Task: estimate the DFT-r2SCAN result for trigonal CaIrTeO6 in P-31c.
Answer: electron density of states mass 12 m_e, effective density of conduction states at 300 K 1e+21 per cm³, distance to the next conduction band of its spin 2.01 eV, hole mass 3.5 m_e, hole density of states mass 9.6 m_e and effective density of valence states at 300 K 7.4e+20 per cm³

Q: What does r2SCAN+U give for cubic Cs2CaPuBr6 in Fm-3m?
A: The electrons per atom (filled shells, Cs 5p) is 6.0, the band centre from the valence band top (filled shells, Cs 5p) is -10.85 eV, the electrons per atom (filled shells, Pu 6d) is 1.1, the band centre from the valence band top (filled shells, Pu 6d) is -5.43 eV, the electrons per atom (filled shells, Pu 5f) is 6.0 and the band centre from the valence band top (filled shells, Pu 5f) is -0.35 eV.

Task: estimate the DFT-r2SCAN result for Y2Ni2Zn3 in C2/m.
Answer: energy of formation -0.43 eV per atom

Task: estimate the DFT-r2SCAN result for cubic ordered Hf0.5Zr0.5Fe in Fm-3m.
Answer: shear modulus 70.7 GPa, Young's modulus 181 GPa, Poisson ratio 0.28, density 10 g/cm³, hydrostatic bulk modulus 139 GPa and universal anisotropy index 0.54